Q: What does r2SCAN+rVV10 give for the band of the bend of CH bonded to two C and Si (mixed with the bend of CH bonded to two C; C-C stretch of CH bonded to two C; the 3rd highest in wavenumber of 3 such; one mode per cell) at the reacting site after the step Si-H* + CoCp2 → Si-C5H5* + CoH(C5H5) on Si(100)-(2×1), with one H on each dimer atom (1.2 nm² cell) (remark: the product may have lower forms)?
A: The share of the named motion in the band is 45 %.

Q: What does r2SCAN+rVV10 give for the band of the wag of CH2 bonded to C and three Ru (one mode per cell) at the reacting site after the step ZnEt2 → ZnEt* + Et* on bare Ru(0001) (1.0 nm² cell) (remark: the product may have lower forms)?
A: The share of the named motion in the band is 71 %.

Q: What does r2SCAN+rVV10 give for the band of the rock of CH3 bonded to Mo and Si (mixed with the rock of CH3 bonded to Si; the highest in wavenumber of 3 such; one mode per cell) at the reacting site before the step Cl* + SiMe3* → SiMe3Cl (earlier: SiMe3Cl dissociates at its bond to Cl) on pristine Mo(110) slab (cell covering 1.1 square nanometres)?
A: The share of the named motion in the band is 62 %.

Q: What does r2SCAN+rVV10 give for the band of the rock of CH3 bonded to N (mixed with the antisymmetric N-C stretch of CH3 bonded to N; the 2nd highest in wavenumber of 3 such; 2 modes per cell) at the reacting site after the step N-H* + HfCp(NMe2)3 → N-Hf(C5H5)(NMe2)2* + HNMe2 on (0001) face of beta-Si3N4 carrying 6.0 NH2 sites and 6.0 NH sites per nm² (cell covering 1.5 square nanometres) (remark: the product may have lower forms)?
A: The share of the named motion in the band is 78 %.

Task: estimate the r2SCAN+rVV10 result for the band of the Ru-C stretch of C bonded to O and Ru (one mode per cell) at the reacting site after the step Ru(dmbd)(CO)3 → Ru(dmbd)(CO)2* + CO (dmbd = 2,3-dimethylbutadiene) on hydroxylated α-Al2O3(0001) with a bridging OH density of 15.3 nm⁻² (cell covering 1.4 square nanometres) (remark: the product may have lower forms; less sure, as it couples to atoms that were held).
Answer: share of the named motion in the band 39 %

Q: What does r2SCAN+rVV10 give for the band of the umbrella of CH3 bonded to C (mixed with the wag of CH2 bonded to C and N; one mode per cell) at the reacting site after the step O-H* + (O)2Hf(NEtMe)2* → (O)3Hf(NEtMe)* + HNEtMe (earlier: Hf(NEtMe)4 binds at O-H and loses NEtMe as HNEtMe, then the grafted group loses NEtMe as HNEtMe to another O-H) on amorphous SiO2 with 4.1 OH per nm² (1.5 nm² cell) (remark: one small patch, and a learned potential made the glass; the product may have lower forms)?
A: The share of the named motion in the band is 72 %.

Q: What does r2SCAN+rVV10 give for the band of the skeletal bend at CH bonded to two C and Pt (mixed with the skeletal bend at C bonded to three C and Pt; one mode per cell) at the reacting site after the step Pt(MeCp)Me3 → C9H15Pt* + H* (Pt(MeCp)Me3 dissociates at a C-H bond of the ring's methyl) on Ir(111) covered by a quarter monolayer of fcc-hollow O in a (2×2) structure (cell covering 1.0 square nanometres) (remark: the product may have lower forms)?
A: The share of the named motion in the band is 31 %.

Q: What does r2SCAN+rVV10 give for the band of the bend of OH bonded to Ga and W (mixed with the symmetric Ga-O stretch of OH bonded to Ga and W; the 2nd highest in wavenumber of 3 such; one mode per cell) at the reacting site after the step O-WF5* + H2O → O-WF4(OH)* + HF (earlier: WF6 binds at O-H and loses F as HF) on amorphous InGaZnO4 with 6.9 OH per nm² (1.2 nm² cell) (remark: one small patch, and a learned potential made the glass; the product may have lower forms)?
A: The share of the named motion in the band is 59 %.